Task: estimate the DFT (PBE) result for Pd (Fm3̄m, No. 225).
Answer: density ρ 11.55 g/cc, average nearest-neighbour interatomic distance 2.786 angstrom, cell parameter a 3.940 angstrom and ⟨d⟩ from the Pd site to its 12 NNs 2.786 angstrom
Experiment gives it a density of 12 g/cm³ (at STP) and a = 3.882 Å (fcc, 293 K).

Task: estimate the DFT (r2SCAN) result for CdAg (Pm-3m).
Answer: density ρ 9.751 g/cc, average nearest-neighbour interatomic distance 2.899 angstrom, cell parameter a 3.348 angstrom and ⟨d⟩ from the Cd site to its 8 NNs 2.899 angstrom
Experimentally, it has a = 3.33 Å (β', B2, phase below 210 °C).